Simulation summary

DFT (PBEsol) run on Ba8Pd3P (space group R-3m), Se substituting for P, 1 in 4 finished: DOS within ~0.4 eV of EF = 0.794 states/eV per atom
DFT (r2SCAN) run on chalcopyrite CuGaS2 (space group I-42d), Bi substituting for S, 1 in 16 finished: total magnetization of the cell = 1 μB, maximum local spin moment = 0.209 μB
DFT (r2SCAN) run on ordered Sr1.75Ca0.25Sb0.5As0.5 (space group Imma), large pair separation finished: DOS within ~0.4 eV of EF = 0.453 states/eV per atom, pair binding energy (negative = bound) = -0.042 eV
DFT (PBEsol) run on Sr2BiF2 (space group I4/mmm), (101) surface, 7.8 Å film finished: DOS within ~0.2 eV of EF = 0.267 states/eV per atom
hybrid DFT (HSE06) run on Y4SeS3Te2 (space group C2) finished: Debye temperature derived from elastic moduli = 250.6 K
rVV10 run on Te2Se (space group P63mc), nanosheet, 2-layer stack finished: CBM effective mass = 0.08 m₀
DFT (r2SCAN) run on ZrOsAs (space group P-62m) finished: computed bandgap = 0.00 eV; vs expt.: band gap 0 eV (C22 (Fe2P type), a metal, no gap)
DFT (r2SCAN) run on Li7TaO6 (space group R3), Cu substitutional on Li (site 1 of 3), on 1 of 28 sublattice sites finished: cell parameter a = 5.550 Å, c = 14.56 Å, mean dopant–neighbour distance over the 3 closest atoms = 2.076 Å, relative change in volume per atom = 1.131 %
hybrid DFT (HSE06) run on Sr3In4Al2 (space group C2/m) finished: computed bandgap = 0.00 eV
hybrid DFT (HSE06) run on SrAuZnSi2 (space group I-4m2), (100) surface, 4.3 Å film (remark: doubtful: it includes the strain energy of another functional's geometry) finished: surface energy = 0.93 J/m²
DFT (PBEsol) run on Ca3AuAl3Ge2 (space group P31m), neutral Ca vacancy, 27-atom cell, from the pure elements finished: formation energy E_f = 2.82 eV
DFT (r2SCAN) run on Sr2AgO2Br (space group R-3m), (11-20) surface, 6.0 Å film finished: electron affinity (EA) = 1.56 eV
DFT (PBEsol) run on TiNbMoCo (space group Imm2), (100) surface, 11.1 Å film finished: DOS within ~0.2 eV of EF = 1.218 states/eV per atom
DFT (PBEsol) run on BaMg2Bi2 (space group I4/mmm) finished: VRH shear modulus G = 15.61 GPa, Young's modulus (Voigt–Reuss–Hill average) = 40.67 GPa, c11 = 69.49 GPa, c12 = 14.73 GPa, c13 = 22.50 GPa, c33 = 51.65 GPa
LAK run on SnSi3CGe3 (space group Pmm2) finished: DOS within ~0.4 eV of EF = 0.104 states/eV per atom
r²SCAN+D3(BJ) run on Bi4SeS2 (space group R-3m), neutral Se vacancy, cell size N_atoms = 28 finished: average nearest-neighbor outward relaxation at the defect site = -0.112 Å, displacement d_max of the most displaced host atom = 0.193 Å
r²SCAN+SOC run on (1 0 0)-oriented Nb3B4 surface (space group Immm), 6.3 Å slab finished: electron work function = 4.11 eV; vs expt.: Nb3B4 (Immm): work function 3.89 eV (298 K)
DFT (r2SCAN) run on SnGe5Si8 (space group Cm), neutral Ge vacancy (next to 3 Ge and 1 Si), cell size N_atoms = 42 finished: displacement d_max of the most displaced host atom = 2.103 Å
DFT (r2SCAN) run on Sr2Mn3As2O2 (space group C2/m), P substitutional on As, on 1 of 8 sublattice sites finished: DOS within ~0.4 eV of EF = 0.334 states/eV per atom, spin polarisation near the Fermi level = -16.54 %, total magnetization of the cell = 55.06 μB, maximum local spin moment = 4.262 μB
vdW-DF2 run on (1 1 0)-oriented Ba2SrZn surface (space group P4mm), 11.4 Å slab finished: electron work function = 2.81 eV
hybrid DFT (HSE06) run on CdZn2Te3 (space group P3m1), neutral Zn vacancy (site 4 of 4), cell size N_atoms = 36 (remark: doubtful: the moment doesn't fit the electron count, so bands are partly filled on this k-mesh) finished: computed maximum bandgap in the neighbourhood of the Fermi energy = 1.391 eV, computed energy of the lowest unoccupied state relative to the highest occupied state = 0.000 eV, total magnetization of the cell = 0.999 μB, maximum local spin moment = 0.142 μB
DFT (PBEsol) run on VRh7 (space group Fm-3m), neutral Rh vacancy (next to 10 Rh and 2 V), cell size N_atoms = 32 finished: DOS within ~0.4 eV of EF = 1.123 states/eV per atom
hybrid DFT (HSE06) run on Mg6ZnGa (space group Fmmm), In substitutional on Mg (next to 2 Ga, 8 Mg and 2 Zn), on 1 of 24 sublattice sites finished: substitution energy E_sub = -0.12 eV
r²SCAN+rVV10 run on V6AlGe (space group Pm-3), As substitutional on Ge, on 1 of 4 sublattice sites finished: DOS within ~0.4 eV of EF = 1.166 states/eV per atom, spin polarisation near the Fermi level = -15.95 %, total magnetization of the cell = 8.4 μB, maximum local spin moment = 0.299 μB
r²SCAN+SOC run on Hf4PtSe6Te4 (space group P3m1), neutral Pt on the Se site (site 4 of 6), 45-atom host supercell, chemical potentials taken from the elemental phases (remark: doubtful: it includes the strain energy of another functional's geometry) finished: formation energy E_f = 2.06 eV
DFT (PBEsol) run on Pb2Si7C (space group Cm) finished: computed bandgap = 0.00 eV
DFT (r2SCAN) run on MnRhNiGa (space group F-43m) finished: cell parameter a = 5.922 Å, theoretical density = 9.155 g/cm3, average nearest-neighbor distance = 2.564 Å, shortest interatomic distance = 2.564 Å
DFT (r2SCAN) run on zinc tungstate (ZnWO4) (space group I41/a) finished: ΔEf = -2.02 eV/atom; vs expt.: ZnWO4 (monoclinic, P2/c): formation enthalpy -1230.9 kJ/mol (298 K)
HISS run on (11-20)-oriented ordered Cd0.25Hg0.75S0.5Te0.5 surface (space group R3m), 4.4 Å slab finished: computed bandgap = 2.44 eV
DFT (r2SCAN) run on (1 0 0)-oriented TiPdNiAu surface (space group I-4m2), 5.8 Å slab finished: average nearest-neighbor distance = 2.601 Å, distance between the top and bottom atomic planes of the slab = 4.066 Å, shortest interatomic distance = 2.502 Å
r²SCAN+D3(BJ)-ATM+SOC run on (1 0 0)-oriented Zr3Nb2N5 surface (space group C2/m), 13.8 Å slab finished: computed bandgap = 0.00 eV
GAM run on Au6In2BiSb3 (space group Pm) finished: DOS within ~0.4 eV of EF = 0.370 states/eV per atom